DFT results

According to PET-OMat-S (machine-learned potential), MoZrN2 (No. 123) has a ΔE_f of -0.96 eV per atom.